DFT results

Crystal; Case; Functional; Remark; Result
gas-phase reaction AlH2(NiPr2) → AlH + HNiPr2; -; CCSD(T)//PBE0-D3(BJ); not checked against measurements; activation enthalpy at 298 K (one step) 264.9 kJ/mol
the gas-phase silylation AlF3 + Si2H6 → Al(SiH3)F2 + SiH3F; -; PW6B95-D3(BJ)//ωB97X-D3(BJ); not checked against measurements; activation enthalpy at 298 K (from separated reactants, singlet path) 62.5 kJ/mol
the gas-phase ligand exchange WF6 + SiCl4 → WClF5 + SiCl3F; -; PW6B95-D3(BJ)//ωB97X-D3(BJ); not checked against measurements; activation enthalpy at 298 K (from separated reactants, singlet path) 127.2 kJ/mol
gas-phase reaction SiH3CH3 → CH4 + SiH2; -; r²SCAN-D4//PBE0-D3(BJ); the same calculation in ωB97M-V missed its lab check on main-group barriers; activation enthalpy at 298 K (one step) 282.8 kJ/mol
the gas-phase abstraction GaF3 + H → GaF2 + HF; -; PBE0-D3(BJ)//ωB97X-D3(BJ); the same calculation in ωB97M-V missed its lab check on activation energies; activation enthalpy at 298 K (from separated reactants, doublet path) 14.6 kJ/mol
gas-phase reaction Y(MeCp)3 + NH3 → Y(MeCp)2(NH2) + MeCpH; -; r²SCAN-D4//PBE0-D3(BJ); "not checked against measurements; the saddle lies below the separated products; the barrier from the reactants' complex may be much higher"; activation enthalpy at 298 K (one step, from separated reactants) 37.2 kJ/mol
gas-phase addition pathway from VOCl3 + NH3 to V(NH2)(OH)Cl3; -; CCSD(T)//ωB97X-D3(BJ); "not checked against measurements; its basis overbinds saddles with such heavy atoms, so the barrier is probably too low"; activation enthalpy at 298 K (from separated reactants, singlet path) 177.4 kJ/mol
gas-phase reaction Ta(NtBu)(NEtMe)3 + H2 → Ta(NtBu)H(NEtMe)2 + HNEtMe; -; PBE0-D3(BJ); not checked against measurements; "activation enthalpy at 298 K (one step, from separated reactants) 91.3 kJ/mol; activation entropy at 298 K and 1 bar (one step, from separated reactants) -124 J/(mol K)"
gas-phase reaction AlH2(nPr) → AlH + C3H8; -; ωB97M-V//PBE0-D3(BJ); not checked against measurements; "activation enthalpy at 298 K (one step) 252.3 kJ/mol; Gibbs energy of activation at 298 K and 1 bar (one step) 258 kJ/mol; Gibbs energy of activation at 500 K and 1 bar (one step) 261 kJ/mol; Gibbs energy of activation at 700 K and 1 bar (one step) 265 kJ/mol"
gas-phase reaction Ru(cyclo[CHCHCHCHN])(EtCp) + Si(NH2)4 → Ru(NHSi(NH2)3)(EtCp) + cyclo[CHCHCHCHNH]; "second reactant: a molecular model of an amino group; surface modeled: silicon nitride"; PW6B95-D3(BJ)//ωB97X-D3(BJ); "not checked against measurements; the saddle lies below the separated products; another of the model's groups binds in the highest saddle, which may lie too low"; activation enthalpy at 298 K (from separated reactants, singlet path) 97.3 kJ/mol
gas-phase reaction Nb(CH3)3Cl2 → Nb(CH2)(CH3)Cl2 + CH4; -; r²SCAN-D4//PBE0-D3(BJ); the same calculation in ωB97M-V missed its lab check on main-group barriers; activation enthalpy at 298 K (one step) 140.4 kJ/mol
gas-phase reaction Ru(tmm)(CO)2 + HOSiH2OSiH2OH → RuH(OSiH2OSiH2OH)(tmm)(CO)2; "second reactant: a molecular model of a pair of neighbouring silanols; surface modeled: silica; tmm: trimethylenemethane"; PBE0-D3(BJ)//ωB97X-D3(BJ); "not checked against measurements; a proton relay through the neighboring OH wasn't searched, and can be far lower"; activation enthalpy at 298 K (from separated reactants, triplet path) 215.8 kJ/mol
the gas-phase reaction CuCp2 + H2O → CuCp(OH) + CpH; -; CCSD(T)//PBE0-D3(BJ); "not checked against measurements; the saddle lies below the separated products; a large T1 diagnostic; the program warned about an electronic state; the barrier from the reactants' complex may be much higher"; activation enthalpy at 298 K (one step, from separated reactants) 59.2 kJ/mol
gas-phase ligand exchange between WCl6 and AlI3 to form WCl5I and AlClI2; -; PW6B95-D3(BJ)//ωB97X-D3(BJ); not checked against measurements; activation enthalpy at 298 K (from separated reactants, singlet path) 2.1 kJ/mol
silyl-transfer reaction Al(CH3)2Cl + SiHCl3 → Al(SiCl3)(CH3)Cl + CH4 in the gas phase; -; r²SCAN-D4//ωB97X-D3(BJ); not checked against measurements; activation enthalpy at 298 K (from separated reactants, singlet path) 110.1 kJ/mol
gas-phase reaction AlEt3 + HF → AlEt2F + C2H6; -; r²SCAN-D4//PBE0-D3(BJ); "not checked against measurements; the reactants first form a complex; the barrier from the reactants' complex may be much higher"; activation enthalpy at 298 K (one step, from separated reactants) -40.6 kJ/mol
the gas-phase silylation Ni(CH2CHCH2)Cp + SiH4 → Ni(SiH3)Cp + CH3CHCH2; -; ωB97M-V//ωB97X-D3(BJ); "not checked against measurements; part of the path wasn't followed, so the barrier may be higher"; activation enthalpy at 298 K (from separated reactants, singlet path) 79.7 kJ/mol
gas-phase reaction NiCl2 + SiH4 → NiHCl + SiH3Cl; -; PBE0-D3(BJ); "not checked against measurements; the saddle lies below the separated products; oxidative addition wasn't searched"; "activation enthalpy at 298 K (one step, from separated reactants) 45.5 kJ/mol; activation entropy at 298 K and 1 bar (one step, from separated reactants) -107 J/(mol K)"
the gas-phase oxidative addition Ru(Me-amd)2(CO) + H2O → RuH(Me-amd)2(OH)(CO); Me-amd: N,N'-dimethylacetamidinate; r²SCAN-D4//ωB97X-D3(BJ); "the same calculation in ωB97M-V missed its lab check on activation energies; part of the path wasn't followed, so the barrier may be higher"; activation enthalpy at 298 K (from separated reactants, singlet path) 47.3 kJ/mol
gas-phase reaction Al(N(CH3)2)2(acac) → Al(CH3C(O)CHC(CH2)O)(N(CH3)2) + HN(CH3)2; acac: acetylacetonate; ωB97M-V//PBE0-D3(BJ); "this method missed its lab check on main-group barriers; the saddle lies below the separated products"; activation enthalpy at 298 K (one step) 126.2 kJ/mol
gas-phase reaction SiHCl3 + (CH3)2NNH2 → SiCl3NHN(CH3)2 + H2; -; PW6B95-D3(BJ)//ωB97X-D3(BJ); the same calculation in ωB97M-V missed its lab check on activation energies; activation enthalpy at 298 K (from separated reactants, singlet path) 145.6 kJ/mol
gas-phase reaction SeBr2 + H2O → SeBr(OH) + HBr; -; ωB97M(2)//PBE0-D3(BJ); "not checked against measurements; the barrier from the reactants' complex may be much higher"; activation enthalpy at 298 K (one step, from separated reactants) 96.0 kJ/mol
gas-phase reaction Mo(MeCp)(CO)(NO) + Si(OH)2(OSiH3)2 → MoH(OSi(OH)(OSiH3)2)(MeCp)(CO)(NO); "second reactant: a molecular model of a geminal silanol; surface modeled: silica"; PW6B95-D3(BJ)//ωB97X-D3(BJ); not checked against measurements; activation enthalpy at 298 K (from separated reactants, singlet path) -33.1 kJ/mol
gas-phase abstraction Ru(CH2CHCHCH2)(PhEt) + H → Ru(cyclo[C(CHCH3)CHCHCHCHCH])(CH2CHCHCH2) + H2; PhEt: ethylbenzene; PW6B95-D3(BJ)//ωB97X-D3(BJ); the same calculation in ωB97M-V missed its lab check on activation energies; activation enthalpy at 298 K (from separated reactants, doublet path) 9.1 kJ/mol